First-principles data

When Rb2K2AgAuSb2 (Pm) is calculated with HSE06, the volume is 36.6 Å³ per atom.
When Ni2NbGe2 (I4/mmm) is calculated with PBEsol, the volume is 13.7 Å³ per atom.